Computed values

TiFeNi₂ in I4/mmm
functional: PET-OMat-S (machine-learned potential)
bulk modulus B_0: 158 GPa

TaPt₅ in P6̄2m, on the lattice of TaAu5
functional: vdW-DF-cx
theoretical electronic band gap: 0.00 eV

BaGa2B2O7 in R32
functional: r²SCAN
remark: doubtful
reciprocal of the direction-averaged inverse hole effective mass: 8.594 mₑ

MgIn2HfO6 in R-3, -0.5% uniaxial strain along [1-100]
functional: r²SCAN
theoretical smallest direct gap: 3.253 eV

CH2P4 in P1
functional: r2SCAN+D3(BJ)
enthalpy of formation: 0.24 eV atom⁻¹

MgZn5S3Te3 in P3m1, -0.75% uniaxial strain along [11-20]
functional: GGA-PBEsol
theoretical electronic band gap: 0.38 eV

MnGeF₆ in P1̄
functional: r²SCAN
enthalpy of formation: -2.79 eV atom⁻¹

orthorhombic LaTiO₃, +0.8% uniaxial strain along [001]
functional: PET-OMAD-S (machine-learned potential)
strain energy E_s: 0.263 meV atom⁻¹
tension-positive uniaxial stress: 0.712 GPa